Simulation summary

With r2SCAN meta-GGA, we obtain for ScYO2Te (space group #11) (T/K = 300) an upper cut-off frequency enclosing 50% of the integrated spectral thermal conductivity κ(ω) for 100 nm grains of 84 cm^-1 and an upper cut-off frequency enclosing 90% of the integrated spectral thermal conductivity κ(ω) for 100 nm grains of 346 cm^-1.
With r2SCAN+U, we obtain for Cr3NaO8 (space group #12) (T/K = 300) a frequency ω at which the normalized cumulative κ_L reaches 50% of 71 cm^-1 and a frequency ω at which the normalized cumulative κ_L reaches 90% of 293 cm^-1.
Calculations on 1:2 ordered perovskite Ta2MgBa3O9 with r2SCAN meta-GGA yield an rms displacement of Ba along c at 298 K of 0.075 Å, an rms vibrational amplitude of barium in a direction perpendicular to c at 298 K of 0.075 Å, an rms displacement of Mg along c at 298 K of 0.072 Å, an rms vibrational amplitude of magnesium in a direction perpendicular to c at 298 K of 0.071 Å, an rms displacement of Ta along c at 298 K of 0.051 Å and an rms vibrational amplitude of tantalum in a direction perpendicular to c at 298 K of 0.054 Å.
With r2SCAN meta-GGA, we obtain for HfMnCuS4 (space group #74) a Cu-projected ⟨ω_ph⟩ of 127 cm^-1, a Mn-projected ⟨ω_ph⟩ of 171 cm^-1, a Hf-projected ⟨ω_ph⟩ of 101 cm^-1 and a S-projected ⟨ω_ph⟩ of 251 cm^-1.